First-principles data

Formula & Theory & Length of the Ge-Cl bond to the dissociating ligand before dissociation [Å] & Total bond order to the leaving ligand (Wiberg-Mayer analysis) & Compliance-based force constant of the bond that breaks [N/m] & net charge on the dissociating ligand in the undissociated reactant from Bader analysis [e] & Vertical bond dissociation energy, electronic energy only [kJ mol⁻¹] \\
\hline
the gas-phase reaction GeH3Cl → GeH3 + Cl & PBE0-D3(BJ) & 2.154 & 0.89 & 247 & -0.58 & 408 \\
the gas-phase reaction GeCpCl3 → GeCpCl2 + Cl & PBE0-D3(BJ) & 2.138 & 0.87 & 248 & -0.54 & 389 \\